Compound & Space group & Method & Result \\
\hline
GaIn$_2$P$_2$Sb & P3m1 & HSE06 & elastic modulus C$_{33}$ 127.1 GPa; elastic modulus C$_{44}$ 29.34 GPa; Voigt-Reuss-Hill Poisson ratio ν$_{VRH}$ 0.279; Vickers hardness (empirical model) 4.692 GPa; longitudinal sound velocity v$_l$ (polycrystalline) 4.512 km s⁻¹; isotropic aggregate V$_S$ 2.497 km s⁻¹ \\
Al$_4$AuZn & I4$_1$/amd & PBEsol & elastic modulus C$_{33}$ 140.1 GPa; elastic modulus C$_{44}$ 67.94 GPa; Voigt-Reuss-Hill Poisson ratio ν$_{VRH}$ 0.268; longitudinal sound velocity v$_l$ (polycrystalline) 5.328 km s⁻¹; isotropic aggregate V$_S$ 2.998 km s⁻¹; θ$_D$^el 382.1 K \\
BiGaGe & R$\bar{3}$m & LDA & elastic modulus C$_{33}$ 106.3 GPa; elastic modulus C$_{44}$ 23.41 GPa; Voigt-Reuss-Hill Poisson ratio ν$_{VRH}$ 0.287; longitudinal sound velocity v$_l$ (polycrystalline) 3.478 km s⁻¹; isotropic aggregate V$_S$ 1.900 km s⁻¹; θ$_D$^el 208.4 K \\
NaAgS & P4/nmm & PBEsol & elastic modulus C$_{33}$ 79.98 GPa; elastic modulus C$_{44}$ 20.67 GPa; Voigt-Reuss-Hill Poisson ratio ν$_{VRH}$ 0.298; longitudinal sound velocity v$_l$ (polycrystalline) 4.078 km s⁻¹; isotropic aggregate V$_S$ 2.187 km s⁻¹; θ$_D$^el 271.6 K \\
As$_2$LaMg$_2$ & P$\bar{3}$m1 & r2SCAN & elastic modulus C$_{33}$ 111.7 GPa; elastic modulus C$_{44}$ 52.84 GPa; Voigt-Reuss-Hill Poisson ratio ν$_{VRH}$ 0.241; longitudinal sound velocity v$_l$ (polycrystalline) 5.125 km s⁻¹; isotropic aggregate V$_S$ 2.995 km s⁻¹; θ$_D$^el 342.6 K \\
C$_3$NbTaV & P$\bar{3}$m1 & PBEsol & elastic modulus C$_{33}$ 565.5 GPa; elastic modulus C$_{44}$ 256.0 GPa; Voigt-Reuss-Hill Poisson ratio ν$_{VRH}$ 0.224; longitudinal sound velocity v$_l$ (polycrystalline) 7.962 km s⁻¹; isotropic aggregate V$_S$ 4.749 km s⁻¹; θ$_D$^el 720.1 K \\
SrRu2GeAs & I4mm & PBEsol & elastic modulus C$_{33}$ 118.6 GPa; elastic modulus C$_{44}$ 60.56 GPa; polarization-averaged intraband plasma energy 3.746 eV; basal-plane Drude plasma energy ħω_p 3.334 eV; c-axis Drude plasma frequency 4.458 eV; orientationally averaged ρλ figure of merit 16.91 10⁻¹⁶ Ω m² \\
Hg2SnPbAs4 & I-42m & LDA & elastic modulus C$_{33}$ 74.39 GPa; elastic modulus C$_{44}$ 28.92 GPa; Voigt-Reuss-Hill Poisson ratio ν$_{VRH}$ 0.341; longitudinal sound velocity v$_l$ (polycrystalline) 3.332 km s⁻¹; isotropic aggregate V$_S$ 1.638 km s⁻¹; θ$_D$^el 180.4 K \\
Al$_2$YZn$_2$ & I4/mmm & PBEsol & elastic modulus C$_{33}$ 142.9 GPa; elastic modulus C$_{44}$ 65.88 GPa; Voigt-Reuss-Hill Poisson ratio ν$_{VRH}$ 0.242; longitudinal sound velocity v$_l$ (polycrystalline) 5.667 km s⁻¹; isotropic aggregate V$_S$ 3.307 km s⁻¹; θ$_D$^el 417.9 K \\
Au$_3$La$_4$Li & P4/mmm & r2SCAN & elastic modulus C$_{33}$ 55.64 GPa; elastic modulus C$_{44}$ 17.04 GPa; Voigt-Reuss-Hill Poisson ratio ν$_{VRH}$ 0.334; longitudinal sound velocity v$_l$ (polycrystalline) 2.822 km s⁻¹; isotropic aggregate V$_S$ 1.410 km s⁻¹; θ$_D$^el 155.4 K \\
MgLaCu & P4/nmm & PBEsol & elastic modulus C$_{33}$ 60.09 GPa; elastic modulus C$_{44}$ 18.33 GPa; polarization-averaged intraband plasma energy 3.691 eV; basal-plane Drude plasma energy ħω_p 4.195 eV; c-axis Drude plasma frequency 2.383 eV; orientationally averaged ρλ figure of merit 15.00 10⁻¹⁶ Ω m² \\
Mo$_2$S$_5$Se$_3$Ti$_2$ & P3m1 & rVV10 & elastic modulus C$_{33}$ 52.63 GPa; elastic modulus C$_{44}$ 7.82 GPa; Voigt-Reuss-Hill Poisson ratio ν$_{VRH}$ 0.291 \\
SnGe2O6 & P-31m & PBEsol & elastic modulus C$_{33}$ 299.4 GPa; elastic modulus C$_{44}$ 126.5 GPa; Voigt-Reuss-Hill Poisson ratio ν$_{VRH}$ 0.271; longitudinal sound velocity v$_l$ (polycrystalline) 7.503 km s⁻¹; isotropic aggregate V$_S$ 4.206 km s⁻¹; θ$_D$^el 642.5 K \\
AgAlIn$_4$Te$_8$ & P$\bar{4}$2m & PBEsol & elastic modulus C$_{33}$ 36.98 GPa; elastic modulus C$_{44}$ 18.01 GPa; Voigt-Reuss-Hill Poisson ratio ν$_{VRH}$ 0.281; longitudinal sound velocity v$_l$ (polycrystalline) 2.835 km s⁻¹; isotropic aggregate V$_S$ 1.563 km s⁻¹; θ$_D$^el 160.7 K \\
Al$_2$MoRu$_3$ & P4/mmm & SG4 & elastic modulus C$_{33}$ 356.0 GPa; elastic modulus C$_{44}$ 138.6 GPa; Voigt-Reuss-Hill Poisson ratio ν$_{VRH}$ 0.302; longitudinal sound velocity v$_l$ (polycrystalline) 6.535 km s⁻¹; isotropic aggregate V$_S$ 3.480 km s⁻¹; θ$_D$^el 484.9 K \\
Bi$_2$Cs$_2$SrZn & P$\bar{4}$m2 & PBEsol & elastic modulus C$_{33}$ 23.73 GPa; elastic modulus C$_{44}$ 3.71 GPa; Voigt-Reuss-Hill Poisson ratio ν$_{VRH}$ 0.322; longitudinal sound velocity v$_l$ (polycrystalline) 2.128 km s⁻¹; isotropic aggregate V$_S$ 1.089 km s⁻¹; θ$_D$^el 105.8 K \\
As$_2$CuSn & I$\bar{4}$2d & PBEsol & elastic modulus C$_{33}$ 85.49 GPa; elastic modulus C$_{44}$ 19.73 GPa; Voigt-Reuss-Hill Poisson ratio ν$_{VRH}$ 0.410 \\
CdO$_6$SeSn & P312 & PBEsol & elastic modulus C$_{33}$ 138.4 GPa; elastic modulus C$_{44}$ 32.09 GPa; Voigt-Reuss-Hill Poisson ratio ν$_{VRH}$ 0.327; longitudinal sound velocity v$_l$ (polycrystalline) 5.559 km s⁻¹; isotropic aggregate V$_S$ 2.817 km s⁻¹; θ$_D$^el 408.4 K \\
Al$_4$InN$_5$ & I$\bar{4}$m2 & PBEsol & elastic modulus C$_{33}$ 250.5 GPa; elastic modulus C$_{44}$ 137.1 GPa; Voigt-Reuss-Hill Poisson ratio ν$_{VRH}$ 0.277; Vickers hardness (empirical model) 14.71 GPa; longitudinal sound velocity v$_l$ (polycrystalline) 8.592 km s⁻¹; isotropic aggregate V$_S$ 4.771 km s⁻¹ \\
F$_2$SSr$_2$ & P$\bar{3}$m1 & PBEsol & elastic modulus C$_{33}$ 109.8 GPa; elastic modulus C$_{44}$ 39.43 GPa; Voigt-Reuss-Hill Poisson ratio ν$_{VRH}$ 0.270; longitudinal sound velocity v$_l$ (polycrystalline) 5.156 km s⁻¹; isotropic aggregate V$_S$ 2.895 km s⁻¹; θ$_D$^el 352.1 K \\
SrCd2F6 & P-31m & PBEsol & elastic modulus C$_{33}$ 56.42 GPa; elastic modulus C$_{44}$ 30.84 GPa; highest Γ-point phonon frequency of the simulation cell 403.7 cm-1; Voigt-Reuss-Hill Poisson ratio ν$_{VRH}$ 0.357; longitudinal sound velocity v$_l$ (polycrystalline) 4.241 km s⁻¹; isotropic aggregate V$_S$ 1.998 km s⁻¹ \\
CHfSnZr & P$\bar{3}$m1 & HSE06 & elastic modulus C$_{33}$ 263.9 GPa; elastic modulus C$_{44}$ 106.5 GPa; Voigt-Reuss-Hill Poisson ratio ν$_{VRH}$ 0.229; longitudinal sound velocity v$_l$ (polycrystalline) 5.354 km s⁻¹; isotropic aggregate V$_S$ 3.173 km s⁻¹; θ$_D$^el 402.3 K \\
Au$_2$Ba$_3$PtSb$_3$ & R32 & HSE06 & elastic modulus C$_{33}$ 76.51 GPa; elastic modulus C$_{44}$ 21.71 GPa; Voigt-Reuss-Hill Poisson ratio ν$_{VRH}$ 0.290; longitudinal sound velocity v$_l$ (polycrystalline) 3.285 km s⁻¹; isotropic aggregate V$_S$ 1.787 km s⁻¹; θ$_D$^el 189.2 K \\
P$_2$ScTiV$_2$ & I4mm & PBEsol & elastic modulus C$_{33}$ 338.9 GPa; elastic modulus C$_{44}$ 99.91 GPa; Voigt-Reuss-Hill Poisson ratio ν$_{VRH}$ 0.256; longitudinal sound velocity v$_l$ (polycrystalline) 7.714 km s⁻¹; isotropic aggregate V$_S$ 4.416 km s⁻¹; θ$_D$^el 605.1 K \\